According to EAM (force field), tetragonal Ti2TaMoNi2 intermetallic (P4mm) (remark: doubtful: it relaxed to a cell whose proportions differ from the given one's by over 8%) has an atomic volume of 15.2 Å³ per atom. According to HSE06, monoclinic rubidium zinc iodide RbZn2I5 (C2) has an atomic volume of 44.3 Å³ per atom. According to PET-OMat-S (machine-learned potential), orthorhombic zinc indium tin phosphide ZnIn2SnP4 (Fmm2) has an atomic volume of 24.8 Å³ per atom. According to PET-OMat-S (machine-learned potential), monoclinic titanium vanadium selenide Ti4VSe8 (C2/m) has an atomic volume of 20.8 Å³ per atom. At the PBEsol level, triclinic tantalum niobium molybdenum carbide TaNb2MoC4 (P-1) (P-1 configuration) shows an atomic volume of 10.8 Å³ per atom. At the PET-MAD-S 1.6 (machine-learned potential) level, hexagonal zirconium gallium cadmium carbide Zr4GaCdC2 (P-6m2) shows an atomic volume of 17.7 Å³ per atom. According to rVV10, C6H12Se2 (P-1) has an atomic volume of 10.3 Å³ per atom. At the r²SCAN+rVV10 level, monoclinic Zr2VCo2Cu intermetallic (P21/m) shows an atomic volume of 14.4 Å³ per atom. According to r²SCAN+D3(BJ), triclinic C16H4F6P2Se2 (P-1) (at 1.5 gigapascals) has an atomic volume of 11.6 Å³ per atom. According to r²SCAN, cubic YMg2La intermetallic (Fm-3m) has an atomic volume of 29.5 Å³ per atom. According to PBEsol, monoclinic hafnium titanium selenide HfTi2Se6 (C2/m) (-2.4% (001) biaxial strain) has an atomic volume of 22.5 Å³ per atom. According to PET-OMAD-S+D3(BJ) (machine-learned potential), rhombohedral lanthanum scandium antimonide La5Sc3Sb8 (R-3m) has an atomic volume of 28.9 Å³ per atom.